a-In–Ga–Zn–O with cation ratio In:Ga:Zn = 1:1:2, H atom (neighbours Ga at 1.66 Å (which has 4 O), In at 2.15 Å (4 O); nearest O at 2.37 and 2.50 Å) at an O vacancy with one H 2.2 Å away (charge -1; as H on metal; the missing O was bonded to 2 Ga and 1 Zn; the metals nearest to the vacant site are Ga at 1.6 Å, Zn at 1.7 Å, Ga at 2.7 Å, Zn at 3.1 Å and Zn at 3.2 Å) / HSE06 on r²SCAN geometries (remark: such values missed their lab check, which had only other elements; a learned potential made the glass; metals trap two of the electrons, and in HSE06 such forms are almost never as stable as charge +1; includes a lasting rearrangement of the glass) / nuclear quadrupole coupling constant C_Q of ²H: 0.049 MHz / quadrupolar asymmetry parameter η_Q: 0.44
pristine β-Ga₂O₃(010), Si atom (in SiH3; bonded to 3 H, and to O of the surface) of reacted SiH4 (split into SiH3 (on O) and H (on Ga)), at a coverage of 0.73/nm² / r²SCAN ΔSCF on r²SCAN+rVV10 geometries (remark: its lab check passed, but had no case like this; the surface is metastable, as it has a lower form; other products may be lower) / BE(Si 2p3/2) relative to E_vac of the surface prior to adsorption (single-line experimental calibration): 107.13 eV
4H-silicon carbide (space group No. 186), vanadium-on-Si substitution adjacent to the H interstitial, at the k site of Si, total magnetic moment 1 μ_B for q = -1 and 2 μ_B for q = -2 / HSE / (-/2-) level relative to the valence band maximum: 2.49 eV / (-/2-) level's depth below the conduction band minimum: 0.65 eV
the gas-phase protolysis MnCp2 + HBr → MnCpBr + CpH / transition-state theory with Eckart tunneling on PW6B95-D3(BJ)//ωB97X-D3(BJ) (remark: the same calculation in ωB97M-V missed its lab check on rates; a ground state's spin is unsure) / common logarithm of the high-pressure limiting rate coefficient in cm³ molecule⁻¹ s⁻¹ at 100 °C: -14.7 / common logarithm of the high-pressure limiting rate coefficient in cm³ molecule⁻¹ s⁻¹ at 200 °C: -14.3 / common logarithm of the high-pressure limiting rate coefficient in cm³ molecule⁻¹ s⁻¹ at 300 °C: -14.1 / common logarithm of the high-pressure limiting rate coefficient in cm³ molecule⁻¹ s⁻¹ at 400 °C: -13.9
hydrogen loss from adsorbed CH₃OH (CH₃OH* → CH₂OH* + H*) on the Rh(211) slab carrying 1.7 preadsorbed C5H4Me groups per nm², A = 1.78 nm² / optB88-vdW//rev-vdW-DF2 (remark: the same calculation in rev-vdW-DF2 missed its lab check on clean surfaces' barriers; the layer has a lower arrangement that the search missed; the clean surface's cell may differ in width) / change in transition-state energy from the clean surface, with both energies relative to the gas: 0.09 eV
hydroxylated (-111) surface of monoclinic HfO₂ (2.3 terminal OH/nm², 2.3 bridging OH/nm², 2.3 H₂O/nm²), surface O atom (bonded to 2 Hf, and to Hf of the adsorbate; 1.0 Å below the adsorbate-free surface's top heavy atom) beside reacted Hf(NMe2)4 (split into C6H19HfN3 (with H from the slab, on Hf and O) and C2H7N (with H from the slab, with no bond to the surface)), at a coverage of 0.76/nm² / HSE06 ΔSCF on r²SCAN+rVV10 geometries (remark: its lab check passed, but had no case like this; other products may be lower) / BE(O 1s) relative to E_vac of the surface prior to adsorption (single-line experimental calibration): 534.64 eV / O 1s relative binding energy (substrate line set to zero): -0.09 eV
MgO (space group Fm-3m), B on Mg's site next to B on Mg's site, charge +2, Ci symmetry, local vibrational mode: the 3rd highest of 8, shared by the defect's B and B / RPBE at r²SCAN's lattice (remark: its lab check passed, but had no case like this) / wave number within the harmonic approximation: 1095 cm-1
bare amorphous InGaZnO₄, gain peak (mostly the umbrella of CH3 bonded to Al) in the infrared difference spectrum (after less before, reacting groups only, field normal to the surface, 20 cm-1 line width) of the step AlMe2* → AlMe* + Me* (earlier: AlMe3 monomer dissociates at its bond to Me), simulation cell of 1.2 nm² / r²SCAN+rVV10 (remark: not checked against measurements; one small patch, and a learned potential made the glass; the product may have lower forms) / IR intensity gain per cell, expressed as a single line of equal peak height: 3.3 km/mol
ZB indium(III) phosphide, Re-on-In substitution (Re_In), charge 0, atom: P with 1 Re at 2.30 Å and 3 In at 2.61 Å, 2.3 Å from the defect / r²SCAN / P Bader charge q (ground state): -0.68 e / Bader charge difference Δq of P (defective minus pristine crystal): 0.14 e
anatase TiO2 (space group I41/amd), vacancy of Ti, net spin 0 μB at charge -2 and 1 μB at charge -3, in a metastable form at charge -2 / DD-r²SCAN (remark: one charge is never the lowest (negative U); a lower electronic state was found; one vibration describes it poorly; the host also self-traps holes; from an extrapolated curve; such barriers missed their lab check, and real ones can be far lower) / Marcus barrier for hole capture in charge state -3: 0.25 eV
α-gallium(III) nitride, P–Ga defect pair (P_N–Gaᵢ), charge +3, Cs symmetry, local vibrational mode: the highest of 3, mainly a stretch of Ga-P, in a phonon gap / HSE06 at r²SCAN's lattice (remark: its lab check passed, but had no case like this) / wave number within the harmonic approximation: 451 cm-1
AlN(10-10) passivated with one NH₂ group on every outermost Al and one H atom on every outermost N, band of the Al-N stretch of NH2 bonded to Al and Hf (one mode per cell) at the reacting site after the step N-H* + Hf(NMe2)4 → N-Hf(NMe2)3* + HNMe2, simulation cell of 0.9 nm² / GGA-PBEsol (remark: not checked against measurements; the product may have lower forms) / per-cell infrared absorption intensity for light polarized normal to the surface: 17 km/mol
surface reaction C₂H₆* → C₂H₅* + H* over η2-CuAl(001) (Al/Cu termination, b < c < a setting) / harmonic transition-state theory on RPBE//rev-vdW-DF2 (remark: the reactant is unbound in this method, so this means little) / log10 k_fwd (s⁻¹) at 200 °C: -3.8 / log10 k_fwd (s⁻¹) at 300 °C: -1.2 / log10 k_fwd (s⁻¹) at 400 °C: 0.6
gas-phase ligand-exchange reaction Nb(CH₃)₂F₃ + Al(CH₃)₃ → Nb(CH₃)₃F₂ + Al(CH₃)₂F / r²SCAN-D4//ωB97X-D3(BJ) (remark: not checked against measurements) / ΔH of reaction at 298 K: -20.6 kJ/mol
amorphous Ga-Zn oxide (Ga:Zn = 5:1), O atom (bonded to 3 Ga; 2.56 Å from the defect) at an O vacancy with one H 2.2 Å away (charge -1; as H on metal; the missing O was bonded to 2 Ga and 1 Zn; the metals nearest to the vacant site are Ga at 1.6 Å, Ga at 1.7 Å, Zn at 2.4 Å, Ga at 3.0 Å and Ga at 3.1 Å) / r²SCAN (remark: not checked against measurements; a learned potential made the glass; metals trap two of the electrons; without the cell's charged background, about 0.2 eV higher per unit of positive charge; with the core hole its sign may differ) / ΔE_B(O 1s, initial state) with respect to the pristine-film O average: 0.53 eV / initial-state oxygen 1s core-electron binding energy minus that of the same atom without the defect: 0.09 eV
alpha-aluminium oxide, Mo interstitial (Moᵢ), total spin moment of 3 μB in the +3 charge state and 2 μB in the +2 charge state / DD-r²SCAN (remark: the same atoms are lower as another defect) / (3+/2+) level relative to the valence band maximum: 4.03 eV / (3+/2+) level's depth below the conduction band minimum: 6.12 eV
wurtzite Al₀.₆₇Sc₀.₃₃N(0001) thin-film capacitor with its top and bottom Al(111) electrodes shorted together, 8 cation planes thick, ordered alloy with zigzag chains of the rarer cation, fcc Al strained to fit the film, abrupt single-domain model, polarized from bottom to top, with one N vacancy in the layer of cation plane 4 from the bottom, one per 55 Å², neutral cell / LDA on r²SCAN+rVV10 geometries (remark: not checked against measurements; an electrode reconstructed) / vacancy formation energy E_f (N₂ reference at 0 K, no correction): 4.84 eV
gas-phase insertion reaction of SiHCl with TiCl₄ giving Ti(SiHCl₂)Cl₃ / ωB97X-D3(BJ) / length of the first reactant's titanium–chlorine bond undergoing reaction: 2.16 Å / Mayer bond index for the Ti-Cl bond that reacts in the first reactant: 1.20 / Hirshfeld partial charge on the Ti atom of the first reactant: 0.42 e
Ga vacancy near the interface of Si₃N₄ on the polar faces of Al₀.₂₅Ga₀.₇₅N, depth 3.2 Å into Al₀.₂₅Ga₀.₇₅N from interface 1 (metal-face Al₀.₂₅Ga₀.₇₅N(0001)/Si₃N₄ interface), bonded to 4 N / HSE (remark: one site in one model; a broken-symmetry spin state; this method missed its lab check) / effective correlation energy U (negative for negative-U behavior), charge state 0: 0.68 eV
InP (F-43m) with Cl replacing 3.12% of the P atoms (6.1×10²⁰ cm⁻³), periodic array of neutral dopants, at the undoped r2SCAN+rVV10 lattice, site symmetry m, no spin-orbit coupling / TASK on r²SCAN geometries (remark: not checked against measurements; the host is distorted throughout the cell) / change in VBM energy due to doping, with the host atom cores as reference: -0.020 eV / Bloch spectral weight of the VB edge: 79 % / VBM weight on Cl: 1.5 % / doping-induced conduction band edge shift (aligned at the host cores): 0.047 eV / CBM spectral weight: 80 % / atom-projected weight of Cl at the conduction band edge E_C: 0.1 %
carbon (space group No. 227), S–H defect pair (S_C–Hᵢ), charge 0, Cs symmetry, local vibrational mode: the 2nd highest of 3, a bend or wag of H across its bond to S / PBEsol at r²SCAN's lattice / wave number within the harmonic approximation: 1956 cm-1
rhenium adatom on iridium (100) / r²SCAN+rVV10 (remark: this method missed its lab check on metal adatoms) / E_ad, free-atom reference (negative for exothermic adsorption): -7.064 eV
bare Pt(111), ordered monolayer of the phosphonic acid C12H27O3P (R-PO(OH)2 → RPO3* + H2, R = dodecyl), 4.28 molecules per nm², 2 per cell / optB88-vdW on rev-vdW-DF2 geometries (remark: not checked against measurements) / reaction energy per molecule relative to the uncoated surface and gas-phase molecules (negative = favorable): -1.24 eV
amorphous In-Ga oxide (In:Ga = 1:2), O atom (bonded to 3 In at 2.03 to 2.14 Å), defect-free, quenched sample 7 / r²SCAN with semicore states (remark: such values missed their lab check; a learned potential made the glass) / ¹⁷O QCC (C_Q): 4.59 MHz